First-principles data

When rhombohedral Sc₂GeAs in R3̄m, No. 166 is calculated with DFT-r2SCAN, the mean Bader charge on scandium atoms is 1.60 e, the mean Bader charge on germanium atoms is -1.53 e and the mean Bader charge on arsenic atoms is -1.68 e.